{"formula": "Ti2Ni2GeSi", "sg": "Pmn2_1", "xc": "DFT (PBEsol)", "density of states N(E) averaged over approximately EF ± 0.4 eV [states/eV per atom]": 0.509}
{"formula": "RhTaO4(110) slab", "sg": "I4_1md", "case": "film thickness 4.7 Å", "xc": "r2SCAN meta-GGA", "E_surf [J/m^2]": 1.35}
{"formula": "TiSiC2", "sg": "P6_3mc", "case": "neutral H_{i}, 32-atom simulation cell", "xc": "r2SCAN meta-GGA", "theoretical maximum gap around the Fermi energy [eV]": 1.192, "theoretical gap between the highest occupied and lowest unoccupied levels [eV]": 0.000}
{"formula": "RuNiSi2", "sg": "P2_1", "xc": "DFT (PBEsol)", "ΔHf [eV atom⁻¹]": -0.68}